[r2SCAN] complex of one oxygen vacancy and 2 hydrogen atoms near the a-Al2O3/a-In3GaZn2O8 interface, 6.7 Å from interface 2 on the amorphous In3GaZn2O8 side (remark: one site in one model; the passivant doesn't stay bonded at the defect; the defect moves or rebonds away from this site; this method missed its lab check): O-H bond distance, charge state +4 = 0.989 Å, harmonic O-H stretch wavenumber, charge state +4 = 3190 1/cm, O-H stretching-mode wavenumber including anharmonicity, charge state +4 = 2813 1/cm, harmonic O-D stretch wavenumber at charge state +4 = 2322 1/cm, ν_anh(O-D), charge +4 = 2128 1/cm